First-principles data

| Formula | Symmetry | System | Theory | Work function φ [eV] |
|---|---|---|---|---|
| BaYZn2Ge2(11-20) surface | P-3m1, No. 164 | 8.5 Å film | rev-vdW-DF2 | 3.53 |
| CaRh2Si2(100) surface | I4/mmm, No. 139 | 4.0 Å film | PBEsol | 4.17 |